Calculated properties

Compound	Symmetry	Functional	Result
AgAl	P4mm	r²SCAN	DOS within ~0.2 eV of E_F 0.317 states/eV per atom
AlCuMo	P4/nmm, tetragonal	GGA-PBEsol	mean atomic volume 13.8 A^3/atom